First-principles data

1. amorphous InGaZnO4, In atom (bonded to 5 O; 3.69 Å from the defect) at an O vacancy holding one H (charge -1; as H on metal; the missing O was bonded to 1 In, 1 Ga and 1 Zn; nearest metals Ga at 1.4 Å, In at 1.7 Å, Zn at 2.2 Å, Zn at 3.3 Å and In at 3.5 Å): DFT-r2SCAN (remark: such values missed their lab check, which had only other elements; a learned potential made the glass; metals trap two of the electrons, and in HSE06 such forms are almost never as stable as charge +1) C_Q (e²qQ/h) of ¹¹⁵In 271 MHz, quadrupolar asymmetry parameter ηQ 0.34